Computed values

[PET-OMat-S (machine-learned potential)] Ag2GeHgSe4 [Pmn2_1, #31], under biaxial strain of +2% in the (001) plane, other dimensions fixed: elastic strain energy = 6.270 meV/atom, average in-plane stress (tensile positive) = 1.748 GPa